DFT results

At the HSE06 level, Sb substituting for Pb (site 3 of 4) in Pb4SeTe3 (Pm) (1 in 16) shows a computed largest energy gap near the Fermi level of 0.523 eV and a computed energy separation between the highest filled and lowest empty states of 0.000 eV. According to MS-PBEl, a (110)-oriented CuZnAs surface (F-43m, cubic) (10.1 Å film) has a computed E<sub>g</sub> of 0.0 eV. According to LDA, a (001)-oriented RhIn<sub>4</sub> surface (P4/mmm, tetragonal) (12.0 Å film) (remark: doubtful) has a density of states N(E) averaged over approximately E<sub>F</sub> ± 0.2 eV of 0.490 states/eV per atom. At the AM05 level, La substituting for Ba (site 2 of 2) in 9R-BaRuO3 (R-3m) (1 in 6) shows a density of states N(E) averaged over approximately E<sub>F</sub> ± 0.4 eV of 0.587 states/eV per atom. At the mBEEF level, a (001)-oriented IrAsTe surface (P2<sub>1</sub>3, cubic) (12.3 Å film) shows a VBM depth below vacuum of 5.2 eV. According to PBEsol, AgZnPS<sub>2</sub>O<sub>2</sub> (C2, monoclinic) has an incompressibility of 44 GPa. At the WC level, Bi<sub>Pt</sub> in CuPtF<sub>6</sub> (R-3, rhombohedral) (1 in 4) (remark: doubtful: it includes the strain energy of another functional's geometry) shows a substitution energy E<sub>sub</sub> of -3.5 eV. According to LDA, W<sub>Ti</sub> (site 1 of 3) in Ti<sub>4</sub>Ni<sub>3</sub> (R-3, rhombohedral) (1 in 16) (remark: doubtful: it includes the strain energy of another functional's geometry) has a substitution energy E<sub>sub</sub> of -0.3 eV. According to r²SCAN+SOC, a (100)-oriented Nb<sub>3</sub>Al<sub>2</sub> surface (P4/mbm, tetragonal) (17.4 Å film) has a work function of 4.2 eV. At the r²SCAN+SOC level, La<sub>4</sub>Cu<sub>8</sub>Ge<sub>2</sub>SbP<sub>5</sub> (Fmm2, orthorhombic) (remark: doubtful: it includes the strain energy of another functional's geometry) shows a heat of formation of -0.7 eV atom⁻¹. According to LDA, a neutral Pt interstitial in TiPt3Si6 (P3m1) (30-atom cell) has a density of states N(E) averaged over approximately E<sub>F</sub> ± 0.4 eV of 0.359 states/eV per atom. According to r2SCAN, Cu<sub>Au</sub> (4-fold site) in La<sub>2</sub>PdAu<sub>3</sub>Ge<sub>4</sub> (C222, orthorhombic) (1 in 9) (remark: doubtful: it includes the strain energy of another functional's geometry) has a substitution energy E<sub>sub</sub> of 0.2 eV.